Simulation summary

trigonal ordered ZnSe0.5S0.5 (space group P3m1), P3m1 ordering, 12% unlike pairs | PBE+D4 (remark: doubtful: it includes the strain energy of another functional's geometry) | formation energy -0.82 eV per atom
Ta5HfN6 (space group P-62m) | PBEsol | formation energy -1.43 eV per atom
ZrP5 (space group Cmcm) | LDA | formation energy -0.50 eV per atom
ZnCd3Se2Te2 (space group P3m1) | SevenNet-0 (machine-learned potential) | formation energy -0.53 eV per atom
rhombohedral iridium cobalt nickel silicide (IrCo2NiSi8) (space group R3m) | SCAN (remark: doubtful: it includes the strain energy of another functional's geometry) | formation energy -0.45 eV per atom
hexagonal tungsten hafnium sulfide (WHfS4) (space group P-6m2) | rVV10 | formation energy -1.11 eV per atom
rhombohedral scandium gallium aluminum oxide (ScGa2AlO6) (space group R-3), R-3 ordering, 0% unlike pairs | PBEsol (remark: doubtful: it includes the strain energy of another functional's geometry) | formation energy -2.65 eV per atom
cubic LaO6SrTaZn (space group F-43m) | PBE | formation energy -2.74 eV per atom
orthorhombic platinum boride (Pt3B) (space group Pnma) | PBEsol | formation energy -0.18 eV per atom
GeSnO4 (space group P321) | r2SCAN | formation energy -1.55 eV per atom
cubic LiIrIn2 intermetallic (space group Fm-3m) | vdW-DF | formation energy -0.24 eV per atom
tetragonal rutile O2V | PBE | formation energy -2.37 eV per atom; vs experimental value: formation enthalpy -713 kJ/mol (tetragonal)
tetragonal Gd2Ir2O5S2 (space group I4/mmm) | PBE+U | formation energy -1.84 eV per atom
trigonal As5Cs3O9 (space group P31m) | PBEsol | formation energy -1.49 eV per atom
cubic AuSn3 intermetallic (space group Fm-3m) | PBE+D3(BJ) | formation energy -0.01 eV per atom
GdNiGe3 (space group P2/m) | PBE+U | formation energy -0.57 eV per atom
monoclinic AsPb2S6Ta (space group C2/m) | SevenNet-l3i5 (machine-learned potential) | formation energy -0.48 eV per atom
trigonal tin titanium niobium sulfide (SnTiNb2S8) (space group P3m1) | PET-MAD-S 1.6 (machine-learned potential) (remark: doubtful: it includes the strain energy of another functional's geometry) | formation energy -1.07 eV per atom
orthorhombic lead zinc selenide (Pb2ZnSe3) (space group Immm) | PET-OMat-S (machine-learned potential) | formation energy -0.47 eV per atom
cubic magnesium zirconium tin oxide (Mg2ZrSnO6) (space group Fm-3m) | MACE-MPA-0 (machine-learned potential) | formation energy -2.13 eV per atom
Mn2FeNi9 (space group Cmmm) | PBEsol | formation energy -0.09 eV per atom
orthorhombic strontium aluminum zirconium oxide (SrAl2ZrO6) (space group Imm2) | LDA (remark: doubtful: it includes the strain energy of another functional's geometry) | formation energy -3.59 eV per atom
PbSrRu2O6 (space group Fm-3m) | PBEsol | formation energy -1.41 eV per atom
cubic vanadium nickel carbide (V2Ni21C6) (space group Fm-3m) | PBE | formation energy 0.08 eV per atom